First-principles data

dissociative ionization of gas-phase HfF₂Cl by electron impact to give HfFCl⁺ + F + 2e⁻ / ωB97M-V//ωB97X-D3(BJ) (remark: not checked against measurements) / thermochemical threshold energy at 0 K: 14.33 eV
Cl-loss channel forming TaBr₄⁻ in DEA to gaseous TaClBr₄ / r2SCAN-D4//ωB97X-D3(BJ) (remark: not checked against measurements) / thermochemical threshold energy at 0 K: 1.69 eV
gas-phase dissociative ionization e⁻ + Ir(Me-amd)(CO) → Ir(CO)⁺ + Me-amd + 2 e⁻, Me-amd: N,N'-dimethylacetamidinato / B2GP-PLYP-D3(BJ)//ωB97X-D3(BJ) (remark: not checked against measurements) / thermochemical threshold energy at 0 K: 12.53 eV
the gas-phase dissociative electron attachment e⁻ + MgCl(OEt) → MgCl + OEt⁻ / CCSD(T)//ωB97X-D3(BJ) (remark: not checked against measurements) / thermochemical threshold energy at 0 K: 2.51 eV
gas-phase ion-pair formation e⁻ + CuCl(CNMe) → CuCl⁻ + CNMe⁺ + e⁻, CNMe: methyl isocyanide / B2GP-PLYP-D3(BJ)//ωB97X-D3(BJ) (remark: not checked against measurements) / thermochemical threshold energy at 0 K: 12.36 eV
H-loss channel forming HfH₂⁻ in DEA to gaseous HfH₃ / B2GP-PLYP-D3(BJ)//ωB97X-D3(BJ) (remark: not checked against measurements; spin-contaminated) / thermochemical threshold energy at 0 K: 2.65 eV
the gas-phase dissociative electron attachment e⁻ + Sn(OH)(dmamp) → Sn(dmamp)⁻ (rearranged) + OH, dmamp: 1-dimethylamino-2-methyl-2-propoxo / PBE0-D3(BJ)//ωB97X-D3(BJ) (remark: not checked against measurements) / thermochemical threshold energy at 0 K: 3.53 eV
gas-phase dissociative electron attachment e⁻ + Hf(NH2)3(NMe2) → Hf(NH2)3 + NMe2⁻ / PBE0-D3(BJ)//ωB97X-D3(BJ) (remark: not checked against measurements) / thermochemical threshold energy at 0 K: 3.47 eV
gas-phase dissociative electron attachment e⁻ + GaMe2(NC4H8) → GaMe2⁻ + NC4H8, ligand: pyrrolidino / B2GP-PLYP-D3(BJ)//ωB97X-D3(BJ) (remark: not checked against measurements) / thermochemical threshold energy at 0 K: 2.52 eV
gas-phase reaction e + MoO₂I → MoO₂ + I⁺ + 2e / B2GP-PLYP-D3(BJ)//ωB97X-D3(BJ) (remark: not checked against measurements; includes a large, rough spin-orbit shift) / thermochemical threshold energy at 0 K: 13.66 eV
loss of F⁻ from ClF₃ on gas-phase electron attachment to leave neutral ClF₂ / PBE0-D3(BJ)//ωB97X-D3(BJ) (remark: not checked against measurements) / thermochemical threshold energy at 0 K: -1.33 eV
the gas-phase dissociative ionization e⁻ + FeF2(CO)2 → FeF(CO)2 + F⁺ + 2 e⁻ / r2SCAN-D4//ωB97X-D3(BJ) (remark: not checked against measurements; a ground state's spin is unsure) / thermochemical threshold energy at 0 K: 21.71 eV
the gas-phase dissociative electron attachment e⁻ + AlHF → AlH⁻ + F / CCSD(T)//ωB97X-D3(BJ) (remark: not checked against measurements) / thermochemical threshold energy at 0 K: 5.07 eV
ionizing electron collision that splits a free PdI molecule to give I + Pd⁺ + 2e / CCSD(T)//ωB97X-D3(BJ) (remark: not checked against measurements; includes a large, rough spin-orbit shift) / thermochemical threshold energy at 0 K: 10.27 eV
gas-phase dissociative ionization e⁻ + GaCl2(NMe3) → GaCl2 + NMe3⁺ + 2 e⁻ / PBE0-D3(BJ)//ωB97X-D3(BJ) (remark: not checked against measurements) / thermochemical threshold energy at 0 K: 8.75 eV
gas-phase ion-pair formation e⁻ + TiPhCl3 → TiCl3⁻ + Ph⁺ + e⁻ / B2GP-PLYP-D3(BJ)//ωB97X-D3(BJ) (remark: not checked against measurements) / thermochemical threshold energy at 0 K: 9.09 eV
the gas-phase ion-pair formation e⁻ + RuH2Cl2 → RuHCl2⁺ + H⁻ + e⁻ / ωB97M-V//ωB97X-D3(BJ) (remark: not checked against measurements) / thermochemical threshold energy at 0 K: 11.37 eV
SiCl₃⁺ + ZrCl₃ + 2e⁻ fragmentation channel of gas-phase Zr(SiCl₃)Cl₃ under electron impact / r2SCAN-D4//ωB97X-D3(BJ) (remark: not checked against measurements) / thermochemical threshold energy at 0 K: 10.29 eV
gas-phase dissociative electron attachment e⁻ + AlH(NMe2)2 → Al(NMe2)2 + H⁻ / B2GP-PLYP-D3(BJ)//ωB97X-D3(BJ) (remark: not checked against measurements) / thermochemical threshold energy at 0 K: 3.13 eV
gas-phase ion-pair formation e⁻ + Hthd → thd⁺ (rearranged) + H⁻ + e⁻, parent molecule: 2,2,6,6-tetramethyl-3,5-heptanedione (enol), thd: the neutral radical of the 2,2,6,6-tetramethyl-3,5-heptanedionato ligand / B2GP-PLYP-D3(BJ)//ωB97X-D3(BJ) (remark: not checked against measurements) / thermochemical threshold energy at 0 K: 9.61 eV
gas-phase dissociative electron attachment e⁻ + HNMe2 → NMe2⁻ + H, parent molecule: dimethylamine / ωB97M-V//ωB97X-D3(BJ) (remark: not checked against measurements) / thermochemical threshold energy at 0 K: 3.46 eV
CoCl⁺ + NH₂ + 2e⁻ channel in electron ionization of gas-phase CoCl(NH₂) / ωB97M-V//ωB97X-D3(BJ) (remark: not checked against measurements) / thermochemical threshold energy at 0 K: 12.02 eV
gas-phase dissociative electron attachment e⁻ + CF3CF=CHF → CHF=CF⁻ + CF3, parent molecule: (Z)-1,2,3,3,3-pentafluoropropene / B2GP-PLYP-D3(BJ)//ωB97X-D3(BJ) (remark: not checked against measurements) / thermochemical threshold energy at 0 K: 2.64 eV
gas-phase dissociative electron attachment e⁻ + BMe2(O2CH) → BMe2⁻ + O2CH / ωB97M-V//ωB97X-D3(BJ) (remark: not checked against measurements) / thermochemical threshold energy at 0 K: 5.74 eV